First-principles data

Task: estimate the r²SCAN + defect scattering theory result for Cl at an interstitial site in monoclinic CuAl (space group #12) (one Cu displaced off-site, unit-cell angle β = 125°) (remark: not checked against measurements; less reliable, as a host atom has left its site).
Answer: orientationally averaged specific residual resistivity (dilute limit) 26.4 μΩ cm per at.%, a-axis residual resistivity per atomic percent in the dilute limit 32.9 μΩ cm per at.%, residual resistivity increase per at.% of defects along [010], dilute limit 22.2 μΩ cm per at.% and residual resistivity increase per at.% of defects along [001], dilute limit 23.8 μΩ cm per at.%

Q: What does LAK + defect scattering theory give for N at an interstitial site paired with a vacancy on the Al sublattice in monoclinic Al8Mo3 (space group #12) (V_Al(4i) whose nearest Al neighbor lies at 2.68 Å, β = 101°) (remark: not checked against measurements; only the initial slope, as a whole at.% may add far less)?
A: The orientationally averaged specific residual resistivity (dilute limit) is 2610 μΩ cm per at.%.